Crystal; Space group; Case; Theory; Remark; Result; observed
rhombohedral Zn₂PdBa; R3m, #160; -; DFT (PBEsol); without LO-TO splitting; highest zone-center phonon 202 cm-1; -
orthorhombic Ir₂RuW; Cmcm, #63; -; OFR2; -; volume 14.2 Å³/atom; -
orthorhombic Ni₄PtMn; Cmmm, #65; -1.5% uniaxial deformation along [100]; hybrid DFT (HSE06); -; computed band gap 0.00 eV; -
monoclinic H₂CdO₂; Cm, #8; (001) in-plane biaxial strain of +2%; DFT (r2SCAN); -; "lowest optical phonon at the zone centre (negative if imaginary) 69.88 cm⁻¹; mean electronic relative permittivity 3.208; long-wavelength refractive index (mean over directions) 1.791"; unstrained H2CdO2 (P-3m1): refractive index = 1.802 (at 589 nm, in the basal plane)
tetragonal ordered ZnS₀.₂₅Se₀.₇₅; P4̄m2, #115; -; DFT (PBEsol); -; "lattice constant a 3.941 Å; lattice constant c 11.12 Å; density 5.100 g/cm³; mean distance to the nearest neighbour 2.401 Å"; -
Mo2SeTe3; Pm; +3% uniaxial strain along [100]; r2SCAN+rVV10; -; "density of states within about 0.2 eV of the Fermi level 0.309 states/eV per atom; energy relative to the unstrained cell 7.740 meV/atom; uniaxial stress, positive in tension 3.288 GPa"; -
Rb3P; P63/mmc; -; DFT (PBEsol); -; bulk modulus 13 GPa; -
rhombohedral AuKCl₂; R3̄m, #166; -; PET-OMat-S (machine-learned potential); -; volume 40.1 Å³/atom; -